Relaxed structures from a DFT study of Sn on In's site at the P core of the 90° Shockley partial in InP (F-43m)

They can include metastable forms and reference structures, such as a clean host or a free molecule. Learned potentials proposed many of the starting structures, and made any amorphous part.

The defect in the dipole's cell (In287P288Sn, charge +1), relaxed in r2SCAN:
576
Lattice="20.4103 -20.5032 0.021 22.9027 20.5032 -0.0398 0 0 16.707" pbc="T T T"
P 11.418 -10.669 0.02
P 21.137 -7.264 0.002
P 28.298 -7.273 0.006
In 8.953 -6.366 0.014
In 23.544 -6.402 0.001
In 30.693 -6.447 0.037
P 30.778 -3.876 0.02
P 37.673 -3.935 -0.006
P 8.852 -3.812 0.014
In 3.964 -2.98 0.005
In 18.931 -2.985 -0.003
In 26.101 -2.963 -0.008
P 19.367 -0.451 -0.009
In 1.108 0.425 0.001
In 8.184 0.403 0.034
P 36.875 2.934 -0.012
P 22.072 2.99 -0.011
In 17.376 3.898 -0.005
In 24.485 3.867 -0.014
P 17.442 6.443 0.005
P 24.6 6.421 -0.007
P 31.886 6.353 0.034
In 19.833 7.28 -0.005
In 27.019 7.267 -0.002
In 34.307 7.253 -0.009
P 12.648 9.783 -0.01
P 19.843 9.832 0.004
P 27.055 9.827 -0.007
In 15.039 10.622 0.03
In 22.239 10.691 -0.01
In 29.474 10.685 0.006
P 22.184 13.249 -0.015
P 29.442 13.246 -0.016
In 17.395 14.019 -0.006
In 24.59 14.103 -0.022
P 3.53 -0.443 0.064
In 31.866 3.775 0.108
P 15.003 13.18 0.087
In 14.546 0.591 0.194
In 33.161 -3.068 0.303
P 33.933 -0.614 0.908
In 12.054 0.592 1.463
P 36.006 -0.631 1.744
P 12.756 -3.718 1.927
In 12.675 -6.296 2.029
P 30.057 -0.506 2.011
In 25.386 0.447 1.993
In 40.851 0.449 2.038
P 11.425 3.036 2.012
In 6.753 3.89 2.031
In 13.787 3.936 2.047
In 9.061 7.271 2.03
In 23.22 17.508 2.045
P 22.839 20.054 2.044
P 17.622 -17.508 2.086
In 20.036 -16.649 2.092
P 19.911 -14.096 2.091
P 27.079 -14.065 2.066
In 15.033 -13.263 2.096
In 22.318 -13.244 2.09
P 15.037 -10.686 2.092
P 22.283 -10.687 2.087
P 29.445 -10.687 2.079
In 31.854 -9.914 2.091
In 10.217 -9.761 2.113
In 17.465 -9.823 2.094
In 24.681 -9.827 2.089
P 31.842 -7.372 2.099
P 17.518 -7.257 2.098
P 24.717 -7.27 2.087
P 10.233 -7.176 2.101
In 19.944 -6.405 2.092
In 27.113 -6.429 2.09
P 27.225 -3.869 2.079
P 5.22 -3.817 2.105
P 20.103 -3.844 2.096
In 36.514 -3.141 2.107
In 22.525 -2.968 2.079
In 29.615 -3.043 2.108
In 7.646 -2.916 2.14
In 15.282 -2.928 2.058
P 15.908 -0.441 2.116
P 22.95 -0.428 2.056
In 4.782 0.427 2.13
In 18.28 0.426 2.107
P 4.389 2.973 2.069
P 18.507 2.983 2.083
P 25.71 2.992 2.06
In 35.549 3.726 2.078
In 28.161 3.826 2.071
In 20.898 3.854 2.083
P 35.509 6.319 2.066
P 21.005 6.411 2.086
P 28.246 6.391 2.078
P 13.84 6.472 2.082
In 30.679 7.24 2.127
In 16.243 7.261 2.092
In 23.405 7.28 2.083
P 16.243 9.811 2.114
P 23.437 9.839 2.082
P 30.709 9.819 2.093
In 18.635 10.659 2.093
In 25.848 10.698 2.08
P 18.583 13.214 2.094
P 25.812 13.259 2.071
In 20.971 14.084 2.075
In 28.23 14.127 2.075
P 20.827 16.64 2.052
In 34.219 -6.548 2.226
P 33.036 2.885 2.247
P 7.235 -0.378 2.252
P 34.165 -4.007 2.403
In 32.35 0.427 2.657
P 12.321 -0.419 3.854
In 28.829 0.431 4.039
In 37.096 0.432 3.993
In 11.646 -2.884 4.087
P 26.449 -0.441 4.129
P 39.566 -0.439 4.054
In 1.134 0.431 4.149
P 14.924 2.971 4.12
P 36.852 2.972 4.146
P 7.874 3.102 4.141
In 39.293 3.842 4.128
In 10.264 3.933 4.111
P 10.254 6.476 4.12
P 24.43 16.647 4.14
In 19.638 17.525 4.133
P 21.225 -17.522 4.179
In 23.627 -16.664 4.182
P 16.277 -14.104 4.178
P 23.504 -14.11 4.178
In 25.898 -13.258 4.172
In 18.699 -13.246 4.178
P 11.423 -10.677 4.193
P 18.676 -10.687 4.177
P 25.85 -10.704 4.175
In 28.245 -9.882 4.17
In 13.837 -9.764 4.171
In 21.09 -9.833 4.176
P 21.139 -7.274 4.175
P 28.245 -7.338 4.176
P 13.863 -7.181 4.15
In 30.654 -6.604 4.191
In 16.314 -6.363 4.182
In 23.541 -6.406 4.173
In 9.033 -6.236 4.192
P 30.645 -4.078 4.171
P 37.701 -3.906 4.206
P 16.436 -3.801 4.189
P 23.687 -3.849 4.167
P 9.066 -3.631 4.197
In 3.935 -2.992 4.183
In 18.903 -2.965 4.178
In 26.087 -2.987 4.164
P 3.536 -0.45 4.173
P 19.366 -0.433 4.233
In 14.718 0.398 4.193
In 21.794 0.436 4.176
P 29.359 2.947 4.18
P 22.089 2.987 4.164
In 17.31 3.831 4.162
In 24.504 3.857 4.153
P 17.406 6.393 4.18
P 24.618 6.419 4.163
P 31.882 6.354 4.24
In 19.802 7.249 4.172
In 34.313 7.242 4.161
In 12.651 7.28 4.169
In 27.036 7.281 4.163
P 12.64 9.822 4.176
P 19.826 9.806 4.177
P 27.082 9.849 4.162
In 15.047 10.608 4.212
In 22.223 10.676 4.17
In 29.504 10.733 4.172
P 22.172 13.234 4.163
P 29.511 13.313 4.157
In 17.394 14.04 4.189
In 24.576 14.092 4.156
In 31.849 3.78 4.327
P 15.025 13.152 4.266
In 8.359 0.583 4.38
In 32.927 -3.128 4.489
P 32.255 -0.64 5.125
In 10.846 0.585 5.653
P 30.178 -0.634 5.948
P 36.127 -0.501 6.133
In 40.823 0.433 6.145
In 29.578 -3.124 6.234
In 25.359 0.461 6.245
P 11.43 3.035 6.175
In 20.889 3.839 6.247
In 13.82 3.852 6.223
In 28.127 3.859 6.24
P 13.834 6.411 6.239
In 9.063 7.267 6.221
In 23.403 7.267 6.249
In 25.846 10.682 6.25
P 25.803 13.241 6.241
In 20.972 14.092 6.249
In 28.219 14.104 6.238
P 20.825 16.652 6.228
In 23.219 17.521 6.228
P 22.848 20.07 6.192
P 17.6 -17.519 6.259
In 20.021 -16.662 6.265
P 19.901 -14.105 6.269
P 27.079 -14.071 6.274
In 22.311 -13.254 6.268
In 15.076 -13.218 6.266
P 15.055 -10.653 6.255
P 22.275 -10.695 6.267
P 29.446 -10.687 6.261
In 31.849 -9.89 6.289
In 10.22 -9.763 6.279
In 17.482 -9.812 6.263
In 24.673 -9.835 6.259
P 17.532 -7.254 6.256
P 24.704 -7.279 6.264
P 31.843 -7.346 6.3
P 10.233 -7.179 6.277
In 27.103 -6.455 6.264
In 19.955 -6.403 6.262
In 12.674 -6.298 6.263
P 27.191 -3.9 6.264
P 5.2 -3.847 6.261
P 20.111 -3.848 6.256
P 12.744 -3.715 6.268
In 22.532 -2.977 6.261
In 36.507 -3.047 6.276
In 7.613 -2.923 6.263
In 15.251 -2.912 6.3
P 6.991 -0.436 6.314
P 22.958 -0.439 6.262
In 4.623 0.421 6.296
In 18.123 0.431 6.307
P 4.379 2.979 6.256
P 18.485 2.978 6.254
P 25.692 3.004 6.252
In 6.754 3.881 6.256
In 35.642 3.852 6.274
P 21.001 6.4 6.256
P 28.235 6.416 6.26
P 35.559 6.408 6.252
In 16.227 7.244 6.272
In 30.664 7.27 6.304
P 16.239 9.798 6.3
P 23.435 9.826 6.253
P 30.704 9.841 6.268
In 18.634 10.646 6.267
P 18.59 13.2 6.268
In 34.231 -6.537 6.367
P 15.663 -0.376 6.416
P 33.221 2.946 6.426
P 34.192 -3.991 6.491
In 33.851 0.476 6.799
P 10.573 -0.437 8.029
In 29.121 0.442 8.181
In 37.368 0.41 8.162
In 25.892 -13.207 8.346
P 25.869 -10.656 8.35
In 28.272 -9.83 8.345
P 13.896 -7.228 8.327
In 16.336 -6.394 8.349
P 16.488 -3.841 8.345
In 18.931 -2.985 8.35
In 26.108 -2.961 8.348
In 11.271 -2.904 8.259
P 19.368 -0.451 8.344
P 39.746 -0.455 8.278
P 26.645 -0.433 8.26
In 21.769 0.442 8.329
P 36.88 2.938 8.341
P 7.931 2.979 8.322
P 22.073 2.99 8.341
P 29.392 2.978 8.308
P 15.002 3.105 8.335
In 10.291 3.889 8.275
In 17.377 3.898 8.347
In 24.486 3.867 8.337
In 39.297 3.857 8.321
P 10.253 6.438 8.302
P 24.6 6.421 8.345
In 12.654 7.239 8.326
In 19.833 7.279 8.347
In 34.309 7.257 8.343
P 12.647 9.786 8.339
P 27.055 9.827 8.345
In 22.239 10.692 8.342
P 22.184 13.249 8.336
P 29.442 13.247 8.337
In 24.591 14.104 8.33
P 24.453 16.659 8.313
In 19.632 17.493 8.325
P 21.216 -17.524 8.356
In 23.615 -16.661 8.36
P 16.281 -14.09 8.359
P 23.508 -14.102 8.356
In 18.703 -13.236 8.36
P 11.419 -10.666 8.374
P 18.676 -10.676 8.357
In 13.845 -9.797 8.351
In 21.09 -9.823 8.356
P 21.139 -7.262 8.357
P 28.299 -7.271 8.354
In 8.953 -6.366 8.368
In 23.546 -6.4 8.354
In 30.694 -6.443 8.368
P 30.781 -3.872 8.361
P 37.677 -3.93 8.362
P 8.852 -3.812 8.366
P 23.704 -3.838 8.354
In 3.964 -2.98 8.358
P 3.531 -0.443 8.418
In 1.109 0.426 8.354
In 8.184 0.403 8.387
P 17.442 6.443 8.356
P 31.885 6.362 8.389
In 27.02 7.268 8.35
P 19.843 9.831 8.355
In 15.039 10.623 8.389
In 29.474 10.686 8.359
P 15.003 13.183 8.447
In 17.394 14.024 8.354
In 14.546 0.591 8.548
In 31.865 3.787 8.458
In 33.168 -3.065 8.626
P 33.942 -0.616 9.234
In 12.054 0.592 9.817
P 36.005 -0.617 10.094
P 12.755 -3.718 10.281
In 25.387 0.45 10.343
P 17.624 -17.506 10.44
In 20.038 -16.647 10.446
P 19.913 -14.094 10.445
P 27.08 -14.063 10.42
In 15.033 -13.262 10.449
In 22.32 -13.242 10.444
P 15.037 -10.685 10.445
P 22.285 -10.685 10.441
P 29.444 -10.684 10.431
In 31.855 -9.92 10.441
In 17.465 -9.823 10.447
In 24.684 -9.825 10.442
P 31.837 -7.37 10.442
P 24.722 -7.267 10.441
In 19.944 -6.404 10.446
In 27.119 -6.428 10.436
In 12.675 -6.296 10.382
P 27.241 -3.866 10.441
In 22.523 -2.966 10.433
In 29.625 -3.024 10.431
In 15.281 -2.928 10.411
P 30.051 -0.491 10.355
P 22.951 -0.427 10.411
In 40.852 0.451 10.389
P 4.39 2.974 10.423
P 11.425 3.036 10.366
P 18.507 2.983 10.435
P 25.708 2.994 10.414
In 35.554 3.728 10.427
In 28.158 3.828 10.421
In 6.754 3.892 10.384
In 13.787 3.936 10.4
In 20.898 3.853 10.435
P 35.509 6.32 10.419
P 21.006 6.41 10.438
P 28.244 6.393 10.433
P 13.84 6.472 10.435
In 9.062 7.273 10.383
In 16.245 7.256 10.445
In 23.405 7.28 10.436
P 23.438 9.839 10.434
P 30.708 9.821 10.448
In 18.639 10.655 10.446
In 25.849 10.698 10.433
P 18.589 13.21 10.446
P 25.813 13.259 10.423
In 20.977 14.083 10.428
In 28.23 14.127 10.429
P 20.835 16.639 10.409
In 23.226 17.51 10.401
P 22.84 20.055 10.398
In 10.217 -9.76 10.468
P 17.519 -7.256 10.452
P 10.233 -7.176 10.455
P 5.221 -3.817 10.458
P 20.102 -3.843 10.45
In 36.528 -3.114 10.47
In 7.647 -2.915 10.493
P 15.908 -0.441 10.469
In 4.783 0.428 10.483
In 18.28 0.425 10.459
In 30.677 7.243 10.482
P 16.247 9.805 10.467
In 34.216 -6.577 10.589
P 7.236 -0.378 10.605
P 33.035 2.89 10.599
P 34.152 -3.997 10.776
In 32.354 0.429 10.948
P 12.321 -0.419 12.208
In 37.1 0.441 12.344
In 11.646 -2.885 12.44
P 39.567 -0.439 12.406
In 28.83 0.433 12.39
P 21.227 -17.52 12.533
In 23.629 -16.662 12.536
P 16.277 -14.102 12.532
P 23.506 -14.107 12.532
In 25.901 -13.254 12.526
In 18.7 -13.245 12.531
P 11.422 -10.68 12.547
P 18.677 -10.686 12.53
P 25.854 -10.698 12.528
In 28.25 -9.876 12.524
In 13.836 -9.766 12.525
In 21.091 -9.832 12.53
P 21.141 -7.272 12.528
P 28.251 -7.324 12.531
P 13.862 -7.183 12.504
In 30.671 -6.639 12.549
In 16.312 -6.364 12.536
In 23.543 -6.404 12.526
In 9.033 -6.236 12.546
P 30.65 -4.078 12.535
P 16.434 -3.801 12.543
P 23.689 -3.846 12.52
In 3.938 -2.991 12.537
In 18.9 -2.964 12.531
In 26.086 -2.98 12.515
P 3.536 -0.449 12.527
P 26.45 -0.436 12.483
In 1.135 0.433 12.503
In 14.717 0.398 12.546
In 21.792 0.438 12.529
P 29.352 2.947 12.534
P 14.924 2.971 12.473
P 22.087 2.988 12.517
P 36.852 2.976 12.499
P 7.874 3.102 12.494
In 17.311 3.828 12.515
In 39.296 3.844 12.482
In 10.265 3.933 12.464
In 24.501 3.86 12.506
P 17.408 6.389 12.533
P 24.617 6.42 12.516
P 10.254 6.477 12.473
In 19.803 7.246 12.525
In 34.311 7.238 12.515
In 12.652 7.278 12.522
In 27.035 7.283 12.517
P 12.64 9.823 12.529
P 19.83 9.803 12.53
P 27.082 9.85 12.516
In 22.225 10.674 12.523
In 29.504 10.734 12.527
P 22.176 13.232 12.516
P 29.511 13.314 12.511
In 17.407 14.034 12.541
In 24.58 14.092 12.51
P 24.435 16.647 12.494
In 19.645 17.526 12.486
P 37.705 -3.911 12.557
P 9.066 -3.631 12.551
P 19.365 -0.433 12.587
P 31.88 6.351 12.594
In 15.052 10.594 12.564
P 15.037 13.143 12.618
In 8.359 0.584 12.734
In 31.84 3.776 12.677
Sn 32.916 -3.131 12.841
P 32.27 -0.634 13.462
In 10.846 0.585 14.006
P 30.198 -0.636 14.292
P 36.133 -0.5 14.485
In 40.823 0.434 14.499
P 11.43 3.035 14.528
P 22.848 20.071 14.545
P 17.6 -17.519 14.613
In 20.022 -16.661 14.619
P 19.901 -14.105 14.622
P 27.079 -14.07 14.628
In 22.311 -13.253 14.621
In 15.072 -13.223 14.621
P 15.052 -10.658 14.609
P 22.276 -10.693 14.621
P 29.445 -10.686 14.616
In 31.85 -9.903 14.647
In 10.219 -9.765 14.633
In 17.479 -9.815 14.617
In 24.674 -9.833 14.614
P 17.53 -7.256 14.609
P 24.706 -7.277 14.617
P 10.233 -7.18 14.631
In 27.106 -6.456 14.625
In 19.953 -6.404 14.615
In 12.673 -6.299 14.616
P 27.195 -3.898 14.611
P 5.201 -3.847 14.615
P 20.108 -3.848 14.608
P 12.743 -3.716 14.622
In 29.577 -3.119 14.622
In 22.528 -2.975 14.611
In 36.519 -3.038 14.619
In 7.614 -2.923 14.617
P 22.956 -0.438 14.615
In 4.623 0.422 14.65
In 25.356 0.465 14.598
P 4.38 2.979 14.61
P 18.484 2.977 14.609
P 25.688 3.006 14.606
In 20.888 3.84 14.602
In 35.634 3.841 14.628
In 6.755 3.881 14.61
In 13.82 3.851 14.576
In 28.123 3.859 14.596
P 13.835 6.41 14.593
P 21 6.4 14.611
P 28.234 6.415 14.614
P 35.554 6.399 14.606
In 16.229 7.239 14.625
In 9.062 7.266 14.575
In 23.403 7.267 14.604
P 23.435 9.826 14.608
P 30.703 9.838 14.622
In 18.637 10.64 14.619
In 25.846 10.682 14.604
P 18.596 13.195 14.62
P 25.804 13.241 14.596
In 20.977 14.091 14.601
In 28.219 14.104 14.593
P 20.83 16.65 14.579
In 23.222 17.521 14.58
P 31.839 -7.354 14.667
In 34.23 -6.572 14.712
In 15.249 -2.912 14.654
P 6.991 -0.436 14.667
In 18.121 0.431 14.661
In 30.664 7.267 14.659
P 16.242 9.792 14.653
P 34.177 -3.995 14.825
P 15.662 -0.376 14.77
P 33.21 2.919 14.773
In 33.871 0.464 15.193
P 10.573 -0.437 16.383
In 37.368 0.406 16.529
In 11.271 -2.905 16.613
P 39.747 -0.456 16.631
P 26.642 -0.435 16.611
In 29.116 0.438 16.569
In 10.291 3.888 16.628
P 21.216 -17.524 16.709
In 23.615 -16.662 16.714
P 16.279 -14.092 16.713
P 23.508 -14.102 16.71
In 18.702 -13.238 16.713
In 25.891 -13.208 16.701
P 18.674 -10.678 16.71
P 25.869 -10.657 16.704
In 13.844 -9.799 16.704
In 21.089 -9.825 16.709
In 28.272 -9.831 16.703
P 13.896 -7.23 16.68
In 16.336 -6.395 16.703
P 16.487 -3.842 16.698
P 23.698 -3.839 16.701
In 21.768 0.442 16.682
P 7.931 2.978 16.676
P 29.391 2.973 16.659
P 15.002 3.105 16.688
In 39.293 3.854 16.675
P 10.252 6.437 16.655
In 12.655 7.237 16.681
P 24.452 16.659 16.667
In 19.629 17.491 16.67
